Simulation summary

formula	space group	method	theoretical band gap [eV]	observed
monoclinic thallium gallium diselenide	Cc	DD-r²SCANH with spin-orbit coupling	1.95	TlGaSe2 (monoclinic, C2/c): band gap = 1.95 eV (indirect)
trigonal LaMoN3	P31c	DD-RSH-CAM with spin-orbit coupling	2.39	-
monoclinic vanadium(V) oxide	P21/c	HSE	2.91	V2O5 (Pmmn): band gap = 2.1 eV
orthorhombic YMoB4	Pbam	HSE	0.52	band gap = 0.28 eV (resistivity vs temperature)
SbSe2	C2/m	r²SCAN+rVV10	0.35	-
tetragonal LiCu3Al4Te8	P-4	HSE	2.35	-
monoclinic Cs3Au3Bi2	P21/m	HSE	1.54	-
monoclinic Fe5V4O15	C2/c	r²SCAN+U	0.82	-